Simulation summary

MACE-MPA-0 (machine-learned potential) run on (10-10)-oriented CuPd6AuSn4 surface (space group P-3m1, trigonal), 11.7 Å film finished: surface energy = 0.82 J/m^2
SevenNet-l3i5 (machine-learned potential) run on (001)-oriented Sr2TcO4 surface (space group I4/mmm, tetragonal), 12.8 Å film finished: surface energy = 0.62 J/m^2